{"formula": "Zr3MnIn6", "sg": "Pm", "xc": "PBEsol", "electronic DOS in a window of about ±0.4 eV centered on the Fermi energy [states/eV per atom]": 0.523, "degree of spin polarisation around E_F [%]": -10.79, "largest single-site spin moment (m_max) [μB]": 3.490, "energy of mixing ΔE_mix (reference states: Mn2In3 and Zr2In3, both in space group P4/m) [meV per atom]": 3.127}
{"formula": "LaScZn4", "sg": "F-43m", "case": "Zr_Sc center, 1-in-4 replacement", "xc": "r²SCAN", "electronic DOS in a window of about ±0.4 eV centered on the Fermi energy [states/eV per atom]": 0.635}
{"formula": "ordered InP0.8Sb0.2", "sg": "Imm2", "case": "(100) surface plane, 8.5-Å-thick slab", "xc": "PBEsol", "E_surf [J/m^2]": 0.59}
{"formula": "NbPt", "case": "(100) thin film, thickness t ≈ 9 Å", "xc": "HSE06", "calculated bandgap energy [eV]": 0.00}
{"formula": "ScPtNiSn", "sg": "F-43m", "xc": "HSE06", "electronic DOS in a window of about ±0.4 eV centered on the Fermi energy [states/eV per atom]": 0.396}
{"formula": "In3Ga2PSb4", "sg": "R3m", "case": "Ge_Sb center (site 2 of 4), 1-in-16 replacement", "xc": "PBEsol", "electronic DOS in a window of about ±0.4 eV centered on the Fermi energy [states/eV per atom]": 0.145}
{"formula": "Pd3Pt9Al4", "sg": "Amm2", "xc": "PBEsol", "density [g/cm3]": 15.67, "average nearest-neighbor distance [Å]": 2.599, "cell length a [Å]": 7.855, "b [Å]": 7.684, "c lattice constant [Å]": 7.663, "average bond length from Pt to its 12 closest atoms [Å]": 2.752}
{"formula": "YGa2AlN4", "sg": "Pmm2", "case": "neutral Y_Ga center, supercell size: 32 atoms, reference: pure elements", "xc": "PBEsol", "defect formation energy [eV]": -1.55}